Formula & Space group & Case & Functional & Computed band gap [eV] \\
\hline
FeCuSb & P4/nmm, no. 129 & - & HSE06 & 0.00 \\
Mn3Fe3Pt2Ni2 & P4mm & at 1.5 GPa & r²SCAN & 0.00 \\
ZrPbO$_3$ & P2$_1$/m, no. 11 & - & mBJ & 3.62 \\
Zn$_5$MgSe$_4$Te$_2$ & P31m, no. 157 & - & HSE06 & 2.24 \\